Calculated properties

a shorted capacitor of polar (Pca21) Hf0.5Zr0.5O2 (001) between W(110) electrodes, 8 cation planes thick, ordered alloy, bcc W strained to fit the film, abrupt single-domain model, polarization counted from cubic fluorite, with Mo in place of the metal of the electrode's first plane at its top interface, polarized toward the top interface
functional: RPBE on r2SCAN+rVV10 geometries
remark: not checked against measurements
E⊥ in the film (normal to the film plane, negative if opposing P): 0.6 MV/cm

gaseous InBr3(thf), name: tribromo(tetrahydrofuran)indium
functional: binary-encounter-Bethe (BEB) theory on G0W0 levels//ωB97X-D3(BJ)
remark: this method missed its lab check
peak electron-impact total ionization cross section (TICS): 28.7 Å²

OH adsorbate on a GaAs(100)-(2×2) slab ending in As dimers that each hold one H atom, coverage 0.78 per nm², intact
functional: r2SCAN+rVV10
remark: not checked against measurements; at best metastable, as a reacted form is lower in r2SCAN+rVV10; a bond of the surface opens
ΔE_ads (negative means binding): -2.32 eV

stibnite antimony sulfide (Pnma, No. 62), cobalt interstitial
functional: HSE06 hybrid DFT
remark: a lower state may be missing; a charge may not be stable; a further charge may be stable; this method missed its lab check
lower limit of the stable charge states: -5 e

CH₃CH* → CH₃* + CH* on Hf/N-terminated HfN(100)
functional: harmonic transition-state theory on RPBE//rev-vdW-DF2
log10(kf/s⁻¹) at 200 °C: -8.5
log10(kf/s⁻¹) at 300 °C: -4.8
log10(kf/s⁻¹) at 400 °C: -2.2
log10 of the reverse rate coefficient in s⁻¹ per surface site at 300 °C, for unit coverages of the reacting species: -3.4

H diffusion along the coincidence interface of Cu(111) with Ta-terminated trigonal Ta2N(0001), matched at 13:9 surface cells, rotated by 13.9°, Ta2N strained by -1.2% and -1.2%
functional: DFT (PBEsol)
remark: the same calculation in r2SCAN missed its lab check; an idealized interface
ΔE for moving the solute from its most stable bulk Cu site to the segregation site (negative = downhill): -0.45 eV

α-cristobalite SiO2(101) with 4.9 single silanols per nm², band of the O-H stretch of OH bonded to Si (one mode per cell) at the reacting site after the step O-HfCl3* + H → O-HfCl2* + HCl (earlier: HfCl4 binds at O-H and loses Cl as HCl), 1.6 nm² cell
functional: rev-vdW-DF2
remark: such values missed their lab check in r2SCAN+rVV10; the product may have lower forms
harmonic frequency ω: 3689 1/cm

the reaction Ru(chd)(CO)* → Ru(chd)* + CO* on Ru/Si-terminated CsCl-type RuSi(110) precovered with 14.4 Si per nm², 0.97 nm² cell, chd: 1,3-cyclohexadiene
functional: RPBE//rev-vdW-DF2
remark: the saddle has no imaginary mode on a rigid slab
coverage-induced shift of the transition-state energy from its clean-surface value, both relative to the gas phase: 0.23 eV

unsupported 6-cation-layer ZrO₂ (101) slab cleaved from the tetragonal P42/nmc phase, indexed on a 3.6 × 3.6 × 5.2 Å cell, with 2 H2O taken up on each face, doped with 1 Ge for Zr per 45 Å² cell, dopants in the second cation layer
functional: r2SCAN+rVV10
remark: not checked against measurements; sensitive to the arrangement of H; the k-mesh can miss a band edge
ionisation energy at the face closer to the dopants: 7.07 eV
IP (far surface): 6.82 eV
electron affinity (E_vac − EC), near-dopant face: 2.49 eV
χ (surface far from the dopants): 2.25 eV
calculated band gap (counting any surface states): 4.57 eV

HZO (Pc, No. 7), hydrogen-magnesium pair (Hᵢ–Mg_Hf), net spin 1 μB at charge -2 and 0 μB at charge -3
functional: DD-r2SCAN + one-dimensional multiphonon theory with HSE06 coupling
remark: one charge is never the lowest (negative U); a lower electronic state was found; the pair isn't bound at some charges; one vibration describes it poorly; the carrier changes its orbital on the way; from an extrapolated curve; such values missed their lab check badly, and real capture can be far faster
σn (direct multiphonon, 300 K, q = -2): 1.5e-19 cm²

boundary diffusion of Zn in fcc Rh along the Σ11 (113)[1-10] symmetric tilt boundary
functional: DFT (PBEsol)
remark: the same calculation in r2SCAN missed its lab check
vacancy-mediated migration barrier of substitutional Zn on Rh sites along [1-10], as an Zn–vacancy pair: 0.99 eV
vacancy-mediated migration barrier of substitutional Zn on Rh sites along [33-2], as an Zn–vacancy pair: 1.85 eV

β-Si₃N₄(0001) covered with NH₂ (6.0 nm⁻²) and NH (6.0 nm⁻²), band of the rock of NH2 bonded to Si (6 modes per cell) at the reacting site before the step N-H* + HfBr4 → N-HfBr3* + HBr, 1.5 nm² cell
functional: rev-vdW-DF2
remark: not checked against measurements
IR band intensity per simulation cell (electric field along the surface normal): 11 km/mol

non-crystalline In-Zn oxide of metal composition In:Zn = 1:2, Zn atom (bonded to 4 O at 1.90 to 2.03 Å), defect-free, quenched sample 6
functional: r2SCAN meta-GGA
remark: such values missed their lab check; a learned potential made the glass
QCC C_Q for Zn-67: 19.9 MHz
η (EFG): 0.36

pristine Co(0001), F atom (bonded to Hf, and to Co of the surface; one of 2 alike) of intact adsorbed HfF4, coverage 1.19 per nm²
functional: PBEsol ΔSCF on r2SCAN+rVV10 geometries
remark: not checked against measurements
ΔBE(F 1s) vs. F bonded to Hf in HfF₄(g) (adsorbate-free surface work function Φ added): -3.38 eV

bare InP(110), surface In atom (bonded to 3 P, and to N of the adsorbate; 0.4 Å below the adsorbate-free surface's top heavy atom; one of 2 alike) beside intact adsorbed Hf(NMe2)4, coverage 0.68 per nm²
functional: PBEsol ΔSCF on r2SCAN+rVV10 geometries
remark: its lab check passed, but had no case like this; its calibration, in a metal, may not carry over
In 3d5/2 binding energy (referenced to the vacuum level of the adsorbate-free surface, calibrated to one measured line): 449.04 eV

HfO2 (Pca21), Sr on Hf's site next to a vacancy of O, in its lowest form at each charge
functional: HSE06 hybrid DFT
remark: the supercell may bias an open shell's anisotropy; not checked against measurements
(0/-1) charge transition level above the VBM at -1.5% hydrostatic volume change: 4.302 eV
(0/-1) charge transition level above the VBM at +1.5% hydrostatic volume change: 4.291 eV
(0/-1) charge transition level above the VBM at -2% biaxial strain in the (001) plane: 4.344 eV
(0/-1) charge transition level above the VBM at +2% biaxial strain in the (001) plane: 4.254 eV
(0/-1) charge transition level above the VBM at -1% strain under uniaxial stress along [100]: 4.268 eV
(0/-1) charge transition level above the VBM at +1% strain under uniaxial stress along [100]: 4.319 eV

diamond cubic Si (Fd-3m), Pt on Si's site next to Sn on Si's site, charge -1, spin 1/2, about C1 symmetry, nucleus: Si with 4 Si at 2.35 to 2.37 Å, 3.86 Å from the atom with the most spin
functional: r2SCAN on HSE06 geometries
remark: sensitive to the k-mesh
Voronoi spin population of the atom: 0.035 electrons

gaseous BF2Cl, name: chlorodifluoroborane
functional: binary-encounter-Bethe (BEB) theory on G0W0 levels//ωB97X-D3(BJ)
remark: not checked against measurements
energy of the electron-impact ionisation cross-section maximum: 94 eV

wurtzite gallium nitride, gallium-phosphorus pair (Gaᵢ–P_N), net spin 0 μB at charge +3 and 1 μB at charge +2, in a metastable form at charge +2
functional: r2SCAN meta-GGA
remark: one charge is never the lowest (negative U); such values missed their lab check
reorganization energy in charge state +3, from the optimized geometry of charge state +2: 0.64 eV
dimensionless Huang–Rhys coupling constant S for the defect relaxing in charge state +3 from its charge +2 geometry: 16
effective phonon energy ħΩ in charge state +3, along the +3/+2 configuration coordinate: 35 meV
effective phonon energy ħΩ in charge state +2, along the +3/+2 configuration coordinate: 33 meV
full width at half maximum of the emission band at 0 K for hole capture at charge +2: 0.41 eV

a-In–Ga–Zn–O with cation ratio In:Ga:Zn = 2:3:1, Ga atom (with a share of the trapped electrons; neighbours O at 1.91, 1.92 and 2.09 Å; nearest metal In at 2.82 Å; 2.26 Å from the defect) at an O vacancy holding one H (charge -1; as H on metal; the missing O was bonded to 1 In, 1 Ga and 1 Zn; nearest metals In at 1.8 Å, Zn at 2.1 Å, Ga at 2.3 Å, In at 3.2 Å and In at 3.3 Å)
functional: r2SCAN meta-GGA
remark: a learned potential made the glass; it may ionize in a larger cell; metals trap two of the electrons, and in HSE06 such forms are almost never as stable as charge +1; includes a lasting rearrangement of the glass
sphere-projected s population difference for the same atom (defective minus defect-free): 0.23

non-crystalline In-Zn oxide of metal composition In:Zn = 5:1, O atom (bonded to 4 In; 3.09 Å from the defect) at an O vacancy holding one H (charge +1; as H on metal; the missing O was bonded to 3 In and 1 Zn; nearest metals In at 2.1 Å, In at 2.2 Å, In at 2.6 Å, Zn at 3.3 Å and In at 3.4 Å)
functional: LAK on r2SCAN geometries
remark: such values missed their lab check; a learned potential made the glass
C_Q(¹⁷O): 1.74 MHz

zircon-type ZrSiO₄, substitutional nitrogen on the oxygen site, net spin 1 μB at charge 0 and 0 μB at charge -1
functional: HSE06 hybrid DFT
remark: such barriers missed their lab check, and real ones can be far lower
electron capture barrier Eb (classical, CCD, initial charge state q = 0): 1.73 eV
Marcus barrier for conduction-band electron capture by the 0 charge state: 1.50 eV
Marcus barrier for hole capture in charge state -1: 0.31 eV

niobium disilicide (P6₂22, No. 180), Pd solute, rich limits set by the pure elements or spontaneous vacancies, ignoring other compounds
functional: RPBE on r2SCAN geometries
remark: not checked against measurements
activation energy for interstitial diffusion at equilibrium under Nb-rich conditions, referenced to the most stable site: 3.60 eV
activation energy for interstitial diffusion at equilibrium under Si-rich conditions, referenced to the most stable site: 3.57 eV

gas-phase ligand exchange TiCpCl3 + Zn(C2H5)2 → Ti(C2H5)CpCl2 + Zn(C2H5)Cl
functional: ωB97X-D3(BJ)
entropy of reaction at 298 K and 1 bar: -20.6 J/(mol K)
ΔZPE_rxn: 1.1 kJ mol⁻¹

Zn_Sc in ScSi(010) (Sc termination, depth 2.6 Å), axes c < a < b
functional: rev-vdW-DF2
remark: this method missed its lab check on pure metals
reaction energy ΔE for host + Zn(s) → Zn-substituted host + Sc(s): 2.68 eV
segregation energy ΔE_seg referenced to a like site 4.8 Å beneath the surface (negative values favour this site): 0.01 eV

a-In–Ga–Zn–O with cation ratio In:Ga:Zn = 1:4:1, Ga atom (bonded to 4 O at 1.84 to 1.90 Å), defect-free, quenched sample 3
functional: r2SCAN meta-GGA
remark: such values missed their lab check; a learned potential made the glass
⁷¹Ga quadrupole coupling C_Q (eQV_zz/h): 16.0 MHz
η (EFG): 0.52

hexagonal boron nitride, hydrogen-nitrogen pair (Hᵢ–N_B), at the measured lattice, charge 0, spin 1/2, about Cs symmetry, nucleus: B with 3 N at 1.45 to 1.48 Å, 2.51 Å from the atom with the most spin, mean of 2 alike
functional: PBEsol on HSE06 geometries
isotropic hyperfine parameter a for ¹¹B: 9.45 MHz
A_dip(¹¹B) (A∥ = A_iso + 2A_dip): 3.09 MHz
¹¹B quadrupolar coupling constant CQ: 3.11 MHz
Voronoi spin population of the atom: 0.043 electrons

clean MgO(100), etch step SOCl2(g) → Cl (on 1 Mg) + SOCl (on 2 Mg and 1 O), with the surface's Mg-O parted (SOCl2 breaking its S-Cl bond), 1.41 nm² cell
functional: transition-state theory on HSE06-D3(BJ)//r2SCAN+rVV10
remark: not checked against measurements; a lower path may exist
log₁₀[r(1 Torr, 250 °C)/s⁻¹] for reaction from the gas phase (r per free site): 1.2
log₁₀[r(1 Torr, 600 °C)/s⁻¹] for reaction from the gas phase (r per free site): 1.1
base-10 logarithm of the first-order rate constant in s⁻¹ for reaction of the adsorbed reactant at 25 °C: -0.4
base-10 logarithm of the first-order rate constant in s⁻¹ for reaction of the adsorbed reactant at 250 °C: 5.0
base-10 logarithm of the first-order rate constant in s⁻¹ for reaction of the adsorbed reactant at 600 °C: 7.9

Cl on O's site in amorphous In-Ga-Zn oxide (In:Ga:Zn = 1:3:2), at an O site originally bonded to Ga at 1.84 Å, Zn at 1.98 Å, Ga at 2.01 Å, Zn at 2.16 Å
functional: DD-PBE0
remark: a learned potential made the glass; not checked against measurements; one site in one model; a lower form of another sort isn't counted
Fermi level, counted upwards from the conduction band minimum, at which the ion takes two electrons and parts into a neutral O vacancy and a distant ion (charge +1): -0.42 eV

OSG network (SiCOH) of composition Si₃₀C₁₀O₅₅H₃₀ with a third as many CH3 groups as silicon atoms, reaction Si-CH3 + HBr → Si-Br + CH4 of one molecule with one Si-CH3 bond, at one 1.83 Å bond picked for a low transition state, with the attacked Si bonded to 3 O and 1 C, and the leaving C to 3 H and 1 Si at angles of 110°, 110° and 112° to the bond
functional: transition-state theory on r2SCAN+rVV10
remark: not checked against measurements; the glass is a bond-switching model; no tunnelling or back reaction
log10 of the pre-exponential factor in s⁻¹ at 25 °C, including the zero-point contribution: 12.1
log10 of the first-order rate constant in s⁻¹ at 400 °C for a molecule adjacent to the bond: 0.0
log10 per-bond rate (s⁻¹, equilibrated with 1 bar of gas, 400 °C): -5.7
log10 of the pre-exponential factor in s⁻¹ at 400 °C, including the zero-point contribution: 12.1
log10 of the first-order rate constant in s⁻¹ at 900 °C for a molecule adjacent to the bond: 5.2
log10 per-bond rate (s⁻¹, equilibrated with 1 bar of gas, 900 °C): -1.0

Ni₂Al₃ (P-3m1, No. 164), diffusion of interstitial boron, at rest B takes a site of Ni and pushes that atom out, in the fastest direction, within the (001) plane
functional: PBEsol + harmonic transition-state theory on rescaled r2SCAN geometries and vibrations
remark: not checked against measurements; the lowest interstitial has a host atom off its site, which may take a high barrier to reach; in the undisturbed crystal it would dissolve less, bind to vacancies more strongly and perhaps move faster; reaching this path from the most stable site may cost more
log10 of the diffusion coefficient in m²/s at 100 °C: -17.5
log10 of the diffusion coefficient in m²/s at 400 °C: -12.9
log10 of the diffusion coefficient in m²/s at 800 °C: -10.7
effective activation energy of diffusivity, −kB d(ln D)/d(1/T), at 400 °C: 0.77 eV
base-10 logarithm of the Arrhenius prefactor for diffusion in m²/s at 400 °C: -7.1

hafnon (hafnium silicate), substitutional germanium on the hafnium site, net spin 0 μB at charge 0 and 1 μB at charge -1
functional: HISS
remark: one charge is never the lowest (negative U); such barriers missed their lab check, and real ones can be far lower
Marcus barrier for conduction-band electron capture by the 0 charge state: 0.35 eV
classical hole capture barrier at charge -1 from the configuration coordinate diagram: 2.37 eV
Marcus barrier for hole capture in charge state -1: 1.13 eV